Formula	Symmetry	System	Functional	Remark	Result
M'-TaLuO4	P2/c	-1% isotropic strain within the (100) plane	HSE06+BSE	doubtful	binding energy of the first direct exciton 1.035 eV; EX (lowest bright state) 5.073 eV; n at 589 nm including e–h interaction 2.213
Zn6Hg2S7Se	P3m1	-	MACE-MPA-0 (machine-learned potential)	-	formation energy -0.61 eV atom⁻¹
ordered Hg0.6Zn0.4S	I-4m2	ε_[001] = -0.5%, uniaxial	r²SCAN	-	effective mass of electrons 0.09 m_0
NaKRbAs	P63mc	-	PET-MAD-S 1.6 (machine-learned potential)	-	bulk modulus B 15 GPa
Ba2Cl3Br	P-3m1	-	HSE06	-	effective mass of electrons 0.44 m_0
WYO4	Cmmm	-	LDA	-	formation energy -2.98 eV atom⁻¹
Al5Co6Ti	Cmmm	-	r²SCAN	-	D(E) averaged from about 0.4 eV below to about 0.4 eV above EF 0.589 states/eV per atom
C3H12AlN	R3m	at a pressure of 2 GPa	HISS	doubtful	hole conductivity effective mass (directional harmonic mean) 3.009 m_0
Ni4PdTi	F-43m	ε_[001] = +1.2%, uniaxial	r²SCAN	-	cell volume per atom 12.0 A^3/atom
PbBe3S4	P-43m	-	r²SCAN	-	formation energy -0.70 eV atom⁻¹
Mg2CdHg2Te5	C2	-	r²SCAN	-	cell volume per atom 34.7 A^3/atom
BiYO4	I41/amd	-2.4% isotropic strain within the (001) plane	HSE06	-	calculated energy gap 2.43 eV
ZnCd5SSe5	P3m1	-3% isotropic strain within the (0001) plane	Stillinger-Weber (force field)	-	cell volume per atom 25.1 A^3/atom
PdNi6Cu3Sn2	P-3m1	-	vdW-DF	-	calculated energy gap 0.00 eV
Al3N2As	I-4m2	+0.75% isotropic strain within the (001) plane	TM	-	D(E) averaged from about 0.2 eV below to about 0.2 eV above EF 0.059 states/eV per atom; E_strain 0.293 meV per atom; mean in-plane normal stress in the tension-positive convention 0.631 GPa
rhombohedral LaOF	-	-	GW (G₀W₀@PBE)	-	calculated energy gap 6.95 eV